Calculated properties

Within PBEsol, monoclinic LiBO2 (uniaxial [001] strain of -2.25%, laterally clamped) (remark: doubtful) is found to have a hole mass (harmonic mean over directions) of 2.127 m_e.
Within PBE, ordered Cd0.125Zn0.875Te in R3m (+1% equibiaxial strain in (0001)) is found to have a hole mass (harmonic mean over directions) of 0.264 m_e, an energy relative to the unstrained cell of 1.463 meV/atom and a mean in-plane stress, positive in tension of 0.837 GPa.
Within LDA, Mg2ZnO3 in P3m1 ((0001) plane strained biaxially by +1.6%, remaining dimensions unchanged) is found to have a hole mass (harmonic mean over directions) of 1.047 m_e, an energy relative to the unstrained cell of 5.573 meV/atom and a mean in-plane stress, positive in tension of 5.032 GPa.
wurtzite MgTe (-0.5% equibiaxial strain in (0001)) was studied in r2SCAN, where its hole mass (harmonic mean over directions) equals 0.508 m_e, its energy relative to the unstrained cell equals 0.375 meV/atom and its mean in-plane stress, positive in tension equals -0.340 GPa.
HfPtSi in F-43m was studied in PBE, where its hole mass (harmonic mean over directions) equals 0.419 m_e, its shear modulus (Hill average) equals 64.72 GPa, its Young's modulus (Hill average) equals 171.3 GPa, its elastic constant C11 equals 224.2 GPa and its elastic constant C12 equals 130.0 GPa.
ordered Ge1.5Si1.5N4 in Pm was studied in GLLB-SC, where its hole mass (harmonic mean over directions) equals 1.409 m_e.
Na2TiO3 in C2/c was studied in PBEsol (remark: doubtful), where its hole mass (harmonic mean over directions) equals 1.437 m_e.
Within TPSS, Cs3SbAsBr9 in P3m1 (on the lattice of Cs3SbAsI9) is found to have a hole mass (harmonic mean over directions) of 2.880 m_e.
Mg2CdHg2Te5 in I-4m2 was studied in LDA, where its hole mass (harmonic mean over directions) equals 0.150 m_e.
Within LDA, Mo3WS8 in Imm2 (+1.5% uniaxial strain along [100], other dimensions held) is found to have a hole mass (harmonic mean over directions) of 0.642 m_e, an energy relative to the unstrained cell of 2.909 meV/atom and a uniaxial stress, positive in tension of 3.565 GPa.
Hf2TiS6 in C2/m was studied in r2SCAN+D3(BJ), where its hole mass (harmonic mean over directions) equals 0.691 m_e.
SnGe3Si2N8 in Pm (uniaxial strain ε = +0.8% along [010]) was studied in PBEsol (remark: doubtful), where its hole mass (harmonic mean over directions) equals 1.943 m_e.
Sn2GeSiO8 in Pmmm (strained +3% in shear between [010] and [100]) was studied in PBEsol, where its hole mass (harmonic mean over directions) equals 1.641 m_e, its energy relative to the unstrained cell equals 3.848 meV/atom and its shear stress equals 3.925 GPa.
CaB2SnO6 in R-3 (at 3 GPa) was studied in PBEsol, where its hole mass (harmonic mean over directions) equals 2.380 m_e.
LuSH in P4/nmm was studied in PBE, where its hole mass (harmonic mean over directions) equals 0.717 m_e, its shear modulus (Hill average) equals 60.12 GPa, its Young's modulus (Hill average) equals 147.8 GPa, its elastic constant C11 equals 187.7 GPa and its elastic constant C12 equals 57.78 GPa.
BaSrZr2O6 in Amm2 was studied in PBE (remark: doubtful), where its hole mass (harmonic mean over directions) equals 1.317 m_e.
Pb2ZrTiO6 in I4/m was studied in LDA, where its hole mass (harmonic mean over directions) equals 0.630 m_e.
ordered GaSe0.5S0.5 in P-6m2 (uniaxial strain ε = -1.6% along [1-100]) was studied in PBE+D3(BJ), where its hole mass (harmonic mean over directions) equals 0.303 m_e, its energy relative to the unstrained cell equals 1.845 meV/atom and its uniaxial stress, positive in tension equals -1.510 GPa.
BaAl2HfO6 in P4/mmm was studied in PBEsol, where its hole mass (harmonic mean over directions) equals 2.048 m_e.
Within r2SCAN, Zn2Ge2AsP3 in C2 (4.5 GPa) is found to have a hole mass (harmonic mean over directions) of 0.218 m_e.
InSbSe3 in R3m (+0.75% biaxial strain in the (0001) plane) was studied in rVV10, where its hole mass (harmonic mean over directions) equals 0.361 m_e, its energy relative to the unstrained cell equals 0.807 meV/atom and its mean in-plane stress, positive in tension equals 0.626 GPa.
BaPbZr2O6 in Cm (-1.5% biaxial strain in the (100) plane) was studied in PBEsol (remark: doubtful), where its hole mass (harmonic mean over directions) equals 1.616 m_e.
Y2Sc2InN5 in R3m (-2.25% uniaxial strain along [0001]) was studied in RPBE, where its hole mass (harmonic mean over directions) equals 0.645 m_e.
TaVO5 in Pmm2 (strained +4.5% in shear between [010] and [001]) was studied in PBE, where its hole mass (harmonic mean over directions) equals 2.868 m_e, its energy relative to the unstrained cell equals 4.581 meV/atom and its shear stress equals 2.438 GPa.